DFT results

LDA predicts that InAlGa2As3Sb [Cm, no. 8] has a calculated Eg of 0.23 eV.
MACE-MPA-0 (machine-learned potential) gives Sc2GeSb [R-3m, no. 166] (on the lattice of Sc2SnSb) (remark: without LO-TO splitting) a maximum zone-center phonon frequency (no LO-TO splitting) of 181 cm-1.
PET-OMAD-S (machine-learned potential) predicts that AlIn3P3As [Pm] has a B0 of 66 GPa.
r2SCAN predicts that stannite Cu2CdSiTe4 [I-42m] has a softest optical mode frequency at q = 0 (negative if unstable) of 44.72 cm-1.
BEEF-vdW gives GeInSbSe [P3m1, no. 156] (remark: without LO-TO splitting) a maximum zone-center phonon frequency (no LO-TO splitting) of 242 cm-1.
HSE06 predicts that In2BaP2 [R-3m, no. 166] has a calculated Eg of 0.64 eV.
PET-OMat-S (machine-learned potential) predicts that PtNbTa2 [P4/mmm, no. 123] has a softest optical mode frequency at q = 0 (negative if unstable) of 71.61 cm-1.
HSE06 predicts that Ca2ZrFeO6 [Fm-3m] (on the lattice of Ba2ZrFeO6) has an electronic DOS in a window of about ±0.2 eV centered on the Fermi energy of 0.123 states/eV per atom, a spin polarization near the Fermi level of 100 % and a largest atomic spin magnetic moment of 3.802 μ_B.
HSE12s+SOC predicts that NbWC2 [R3m, no. 160] has a V/N of 10.7 A^3/atom.
MACE-MPA-0 (machine-learned potential) gives TiSiC2 [P6_3mc, no. 186] a softest optical mode frequency at q = 0 (negative if unstable) of 116.2 cm-1.
PBEsol0 predicts that Pb2ZrBaO6 [P4mm, no. 99] has a calculated Eg of 2.37 eV.
HSE06 predicts that YGaSi2 [P4/mmm] (on the lattice of YGaAl2) (remark: doubtful) has a mean Fermi speed of 6.426 10⁵ m/s.